When an excess chlorine atom in a-Ti₃₅Al₁₅N₅₀ (in one cell, at the most stable site, with nearby atoms Ti 2.39, Ti 2.47, Ti 2.52, Al 2.71, N 2.72, Ti 2.90, Ti 2.95 Å away) is calculated with DFT (r2SCAN) (remark: a most stable site has a host atom moved to another place, and a lower one may have been missed; a learned potential made the glass), the ν_min of the three Cl modes (host fixed) is 238 1/cm, the intermediate of the three vibrational eigenfrequencies of the Cl atom in a static host is 286 1/cm and the ν_max of the three Cl modes (host fixed) is 310 1/cm.
We ran rev-vdW-DF2 on Cl* on Si/Ti-terminated Ti₅Si₃(0001) (Cl at its most stable site, 2.1 atoms/nm²) and found that its Cl local vibrational mode (LVM) frequency, lowest of three, host frozen is 181 1/cm, its Cl vib. freq. (fixed host, 2nd highest of 3 modes) is 182 1/cm and its Cl local vibrational mode (LVM) frequency, highest of three, host frozen is 217 1/cm.